Computed values

S-doped Cu Σ11(113) GB (tight substitutional site)
functional: PET-MAD (a learned potential)
segregation energy per defect: 0.15 eV
grain boundary expansion: 1.61 Å

a (11-24) grain boundary in Ru with S in hole 2
functional: r2SCAN (VASP, on a learned potential's structure, coarse mesh, grain ang: 14, relaxed ang: 9)
segregation energy per defect: -1.95 eV
interfacial energy of the grain boundary: 1.04 J m-2

a (10-15) grain boundary in Ru, second form, with O in hole 2
functional: r2SCAN
segregation energy per defect: -2.11 eV
grain boundary expansion: 0.429 Å

carbon-decorated Σ5(210) grain boundary of copper (solute in interstice 1, 2-fold supercell)
functional: r2SCAN
segregation energy per defect: -0.89 eV
interfacial energy of the grain boundary: 0.51 J m-2
grain boundary expansion: 0.447 Å
specific resistance: 0.403 fΩ m²

Σ5(210) GB in Mo with S substituted at the compressed site
functional: PET-MAD (a learned potential)
segregation energy per defect: -1.91 eV
interfacial energy of the grain boundary: 0.57 J m-2
grain boundary expansion: 0.852 Å